First-principles data

Tm2Mo3Si4 [P21/c]
functional: DFT (r2SCAN)
optical absorption per unit volume of a small spherical particle in water between 400 and 700 nm: 12 μm²/μm³
optical absorption per unit volume of a small spherical particle in water between 700 and 1350 nm: 4.9 μm²/μm³